{"formula": "6-layer MoS2 with AbA BcB AbA BcB CaC AbA stacking", "case": "stacking sequence read from the bottom up, capital letters denote anions", "xc": "r2SCAN+rVV10", "remark": "not checked against measurements", "mean electrostatic potential at layer 2's atoms minus layer 1's (from the bottom) [mV]": -45.6, "electron transfer upward from layer 1 to layer 2 [×10¹² cm⁻²]": 1.69, "mean electrostatic potential at layer 3's atoms minus layer 2's (from the bottom) [mV]": 54.4, "electron transfer upward from layer 2 to layer 3 [×10¹² cm⁻²]": -1.80, "mean electrostatic potential at layer 4's atoms minus layer 3's (from the bottom) [mV]": -55.6, "electron transfer upward from layer 3 to layer 4 [×10¹² cm⁻²]": 1.79}
{"formula": "a 6-layer stack of WS2 in AbA BcB CaC AbA CaC BcB stacking", "case": "sites lettered from the bottom, anions in capitals", "xc": "rev-vdW-DF2", "remark": "not checked against measurements", "mean electrostatic potential at layer 2's atoms minus layer 1's (from the bottom) [mV]": -52.2, "mean electrostatic potential at layer 3's atoms minus layer 2's (from the bottom) [mV]": -61.0, "mean electrostatic potential at layer 4's atoms minus layer 3's (from the bottom) [mV]": -60.2, "mean electrostatic potential at layer 5's atoms minus layer 4's (from the bottom) [mV]": 60.1, "mean electrostatic potential at layer 6's atoms minus layer 5's (from the bottom) [mV]": 52.2}